ThVO₄ [I4₁/a, #88]
functional: hybrid DFT (HSE06)
Young's modulus calculated with HSE06: 147 GPa
shear modulus (HSE06): 54 GPa
bulk modulus of elasticity: 184 GPa

LiMn₃AlO₈ [R3̄m, #166]
functional: hybrid DFT (HSE06)
Young's modulus calculated with HSE06: 220 GPa
shear modulus (HSE06): 90 GPa
HSE06 bulk modulus: 132 GPa
specific modulus: 52.3 GPa cm³/g

Al₆WO₁₂ [R3̄, #148]
functional: hybrid DFT (HSE06)
Young's modulus calculated with HSE06: 417 GPa
shear modulus (HSE06): 169 GPa
bulk modulus of elasticity: 260 GPa

BiPaO₄ [I4₁/amd, #141]
functional: hybrid DFT (HSE06)
Young's modulus calculated with HSE06: 169 GPa
shear modulus (HSE06): 62 GPa
HSE06 bulk modulus: 203 GPa
acoustic impedance Z: 54.4 MRayl

MnAl(AsO₄)₂ [P2₁2₁2, #18]
functional: hybrid DFT (HSE06)
Young's modulus calculated with HSE06: 45 GPa
modulus of elasticity in shear: 20.4 GPa
HSE06 bulk modulus: 18 GPa
Poisson ratio ν of the polycrystalline aggregate: 0.092

ZnNi₃O₄ [Pm3̄m, #221]
functional: hybrid DFT (HSE06)
Young's modulus calculated with HSE06: 260 GPa
shear modulus (HSE06): 101 GPa
bulk modulus of elasticity: 206 GPa

ZrTa₂O₆ [Pbcn, #60]
functional: hybrid DFT (HSE06)
Young's modulus calculated with HSE06: 262 GPa
shear modulus (HSE06): 101 GPa
bulk modulus of elasticity: 218 GPa

B₂SO₆ [Ibam, #72]
functional: hybrid DFT (HSE06)
Young's modulus calculated with HSE06: 140 GPa
shear modulus (HSE06): 58 GPa
HSE06 bulk modulus: 81 GPa
specific modulus: 49.5 GPa cm³/g